Calculated properties

transition-state theory on RPBE//r2SCAN+rVV10 run on α-cristobalite SiO2(101) slab with 4.9 single Si–OH groups per square nanometer of surface, reaction O-SiH3* + NH2 → O-SiH2* + NH3 (hydrogen abstraction by a radical; following O-H* + SiH3(NiPr2) → O-SiH3* + HNiPr2; the grafted Si is bonded to one O of the surface), 1.63 nm² supercell (remark: not checked against measurements; depends by tenths of an eV on whether the radical is hydrogen-bonded; depends on whether the radical takes a hydrogen bond) finished: log10 of the rate of crossing the barrier in s⁻¹ (from the gas at 1 Torr, per free site, 100 °C) = 2.3, log10 of the rate of crossing the barrier in s⁻¹ (from the gas at 1 Torr, per free site, 200 °C) = 2.2, log10 of the rate of crossing the barrier in s⁻¹ (from the gas at 1 Torr, per free site, 300 °C) = 2.2, log10 of the rate of crossing the barrier in s⁻¹ (from the gas at 1 Torr, per free site, 400 °C) = 2.2, log10 of the rate constant of crossing the barrier in s⁻¹ (from the adsorbed state, 100 °C) = 9.9, log10 of the rate constant of crossing the barrier in s⁻¹ (from the adsorbed state, 200 °C) = 10.2
transition-state theory on r2SCAN+rVV10 run on a-Al2O3 with an areal fluorine density of 7.2×10¹⁴ cm⁻², ligand transfer F* + SiCl2(CH3)2 → Cl* + SiFCl(CH3)2, which hands Cl to a top Al atom (originally bonded to 2 O and 2 F), 1.11 nm² surface cell (remark: this method missed its lab check on barriers; one patch of a glass that a learned potential made; the barrier may be largely the molecule's release from another site; the surface is metastable, as it has a lower form) finished: log10 of the rate of crossing the barrier in s⁻¹ (from the gas at 1 Torr, per free site, 150 °C) = -1.1, log10 of the rate of crossing the barrier in s⁻¹ (from the gas at 1 Torr, per free site, 250 °C) = -0.9, log10 of the rate of crossing the barrier in s⁻¹ (from the gas at 1 Torr, per free site, 350 °C) = -0.7, log10 of the rate constant of crossing the barrier in s⁻¹ (from the adsorbed state, 150 °C) = 2.7, log10 of the rate constant of crossing the barrier in s⁻¹ (from the adsorbed state, 250 °C) = 4.5, log10 of the rate constant of crossing the barrier in s⁻¹ (from the adsorbed state, 350 °C) = 5.6